Calculated properties

Compound & Symmetry & Theory & Result \\
\hline
La$_{2}$Ir$_{3}$Ga$_{5}$ & Ibam & r2SCAN meta-GGA & perceptual lightness L* 73; CIELAB a* (+ red, − green) 1; CIELAB yellow-blue coordinate b* 4; CIELAB chroma C* 5 \\
Au$_{4}$Al & P2$_{1}$3 & r2SCAN meta-GGA & Au 5d PDOS per atom integrated over occupied states 9.7; occupied Au 5d band center relative to the Fermi level -4.71 eV; Al 3p PDOS per atom integrated over occupied states 2.6; occupied Al 3p band center relative to the Fermi level -4.36 eV \\
SrAl$_{2}$O$_{4}$ (strontium aluminate) & P2$_{1}$ & r2SCAN meta-GGA & conduction-band effective mass at 40° from the a axis 0.43 mₑ; electron effective mass along [010] 0.44 mₑ; electron effective mass m$_{e}$* at 40° from the (001) normal 0.46 mₑ \\
PtAu$_{5}$Zn$_{8}$ & I$\bar{4}$ & r2SCAN meta-GGA & plasma frequency ω$_{p}$ 5.86 eV; root-mean-square Fermi velocity 8.54 ×10⁵ m/s; ρλ 13.1 ×10⁻¹⁶ Ω m²; minimum plasma frequency 5.72 eV; max. plasma freq. 6.12 eV; product of resistivity and electron mean free path along the most favourable axis 11.8 ×10⁻¹⁶ Ω m² \\